Simulation summary

formula, case, method, remark, ΔEB(O 1s) with respect to the pristine-film O average [eV]
a-In–Ga–Zn–O with cation ratio In:Ga:Zn = 1:1:2, "O atom (neighbours Ga at 1.81 Å (which has 4 O), Ga at 1.89 Å (4 O), Zn at 1.95 Å (4 O); 3.24 Å from the defect) at an O vacancy with one H 2.4 Å away (charge -1; as H on metal; the missing O was bonded to 1 In, 1 Ga and 2 Zn; the metals nearest to the vacant site are Zn at 1.5 Å, Zn at 1.6 Å, In at 2.0 Å, Ga at 3.0 Å and Ga at 3.6 Å)", r2SCAN ΔSCF, "not checked against measurements; a learned potential made the glass; it may ionize in a larger cell; metals trap two of the electrons, and in HSE06 such forms are almost never as stable as charge +1; includes a lasting rearrangement of the glass; without the cell's charged background, about 0.2 eV higher per unit of positive charge", 0.18